Q: What does DFT (r2SCAN) give for CsLaP4O12 (P21, #4)?
A: The refractive index for light polarized along the b axis is 1.556, the index of refraction (polarization at polar angle 6° from z, azimuth 0° from x) is 1.557 and the index of refraction (polarization at polar angle 84° from z, azimuth 180° from x) is 1.563.

Q: What does r2SCAN and r2SCAN+rVV10 give for SnGeSe2 (Pmc21, #26)?
A: The index of refraction for a-polarized light is 3.868, the refractive index for light polarized along the b axis is 3.663 and the nc is 3.773.

Q: What does DFT (r2SCAN) give for YCuSe2 (P3m1)?
A: The ordinary refractive index is 2.947 and the nc is 2.888.

Task: estimate the DFT (r2SCAN) result for C5H11KO8S (P21).
Answer: refractive index for light polarized along the b axis 1.571, index of refraction (polarization at polar angle 66° from z, azimuth 0° from x) 1.591 and index of refraction (polarization at polar angle 24° from z, azimuth 180° from x) 1.599

Q: What does DFT (r2SCAN) give for AgAlSeS (I212121, #24)?
A: The index of refraction for a-polarized light is 2.387, the refractive index for light polarized along the b axis is 2.423 and the nc is 2.344.

Task: estimate the r2SCAN and r2SCAN+rVV10 result for SrAg2SiSe4 (I222).
Answer: index of refraction for a-polarized light 2.737, refractive index for light polarized along the b axis 2.638 and nc 2.456

Q: What does DFT (r2SCAN) give for W2MoSe6 (P3m1, #156)?
A: The ordinary refractive index is 3.803 and the nc is 2.366.

Q: What does DFT (r2SCAN) give for CaBi2TiO6 (R3, #146)?
A: The ordinary refractive index is 2.409 and the nc is 2.276.

Task: estimate the DFT (r2SCAN) result for CsHgBr3 (P3121).
Answer: ordinary refractive index 1.983 and nc 2.030

Task: estimate the DFT (r2SCAN) result for BaSrNi2O6 (P-6m2, #187).
Answer: ordinary refractive index 2.110 and nc 2.820

Q: What does r2SCAN and r2SCAN+rVV10 give for PtS2 (P63mc, #186)?
A: The ordinary refractive index is 3.865 and the nc is 2.741.

Task: estimate the DFT (r2SCAN) result for Ti3Ni4Bi2Sb2 (I-42m, #121).
Answer: ordinary refractive index 4.625 and nc 4.649

Task: estimate the r2SCAN and r2SCAN+rVV10 result for Ca2MgAs2 (Cmc21, #36).
Answer: index of refraction for a-polarized light 2.797, refractive index for light polarized along the b axis 2.791 and nc 2.778

Q: What does r2SCAN and r2SCAN+rVV10 give for BiAlTeCl4 (I-4)?
A: The ordinary refractive index is 1.993 and the nc is 1.976.

Task: estimate the DFT (r2SCAN) result for Rb3Nb(O2)4 (I-42m, #121).
Answer: ordinary refractive index 1.634 and nc 1.633

Task: estimate the DFT (r2SCAN) result for defect chalcopyrite CdGa2S4 (I-4, #82).
Answer: ordinary refractive index 2.317 and nc 2.312
In the lab, it shows a refractive index of 2.3 (single crystal, at 500 nm, in the basal plane).

Q: What does DFT (r2SCAN) give for Mg2InSbO6 (R3, #146)?
A: The ordinary refractive index is 1.928 and the nc is 1.921.

Q: What does r2SCAN and r2SCAN+rVV10 give for LiGa(NH2)4 (P21)?
A: The index of refraction (polarization at polar angle 36° from z, azimuth 180° from x) is 1.615, the refractive index for light polarized along the b axis is 1.645 and the index of refraction (polarization at polar angle 54° from z, azimuth 0° from x) is 1.648.

Q: What does DFT (r2SCAN) give for ScSnTaO6 (P42nm)?
A: The ordinary refractive index is 2.087 and the nc is 2.209.

Q: What does DFT (r2SCAN) give for KZnAs (P-6m2, #187)?
A: The ordinary refractive index is 3.215 and the nc is 2.015.

Q: What does DFT (r2SCAN) give for CaLa2HfO6 (R3, #146)?
A: The ordinary refractive index is 2.060 and the nc is 1.996.

Task: estimate the DFT (r2SCAN) result for CaAg2F8 (I422, #97).
Answer: ordinary refractive index 1.628 and nc 1.711

Q: What does r2SCAN and r2SCAN+rVV10 give for Sr2ZnSbP (Cmc21, #36)?
A: The index of refraction for a-polarized light is 3.141, the refractive index for light polarized along the b axis is 2.814 and the nc is 2.876.

Task: estimate the DFT (r2SCAN) result for Re2O5(SO4)2 (Pba2, #32).
Answer: index of refraction for a-polarized light 1.810, refractive index for light polarized along the b axis 1.874 and nc 1.685

Q: What does DFT (r2SCAN) give for TbAgSe2 (I41md)?
A: The ordinary refractive index is 2.875 and the nc is 2.723.

Q: What does DFT (r2SCAN) give for taaffeite (Mg3BeAl8O16)?
A: The ordinary refractive index is 1.709 and the nc is 1.704.
Measurements on it find a refractive index of 1.722 (taaffeite, single crystal, at 589 nm, in the basal plane) and a refractive index of 1.719 (taaffeite, single crystal, at 589 nm, along c).

Task: estimate the DFT (r2SCAN) result for Ag2GeSeS2 (Cmc21).
Answer: index of refraction for a-polarized light 2.681, refractive index for light polarized along the b axis 2.788 and nc 2.949

Task: estimate the DFT (r2SCAN) result for SrBiO3 (R3, #146).
Answer: ordinary refractive index 2.226 and nc 1.955

Q: What does DFT (r2SCAN) give for SrLa5F17 (P1)?
A: The index of refraction (polarization at polar angle 62° from z, azimuth −93° from x) is 1.619, the index of refraction (polarization at polar angle 34° from z, azimuth 125° from x) is 1.622 and the index of refraction (polarization at polar angle 72° from z, azimuth 6° from x) is 1.628.

Task: estimate the DFT (r2SCAN) result for InPSe3S (P1, #1).
Answer: index of refraction (polarization at polar angle 65° from z, azimuth −86° from x) 2.455, index of refraction (polarization at polar angle 87° from z, azimuth −177° from x) 2.505 and index of refraction (polarization at polar angle 25° from z, azimuth 87° from x) 2.578

Task: estimate the DFT (r2SCAN) result for BaBi(SeO3)2Cl (Cmc21, #36).
Answer: index of refraction for a-polarized light 2.078, refractive index for light polarized along the b axis 1.945 and nc 1.965

Q: What does DFT (r2SCAN) give for Mg2(AsO4)F (Cc, #9)?
A: The index of refraction (polarization at polar angle 89° from z, azimuth 180° from x) is 1.618, the refractive index for light polarized along the b axis is 1.620 and the index of refraction (polarization at polar angle 1° from z, azimuth 0° from x) is 1.646.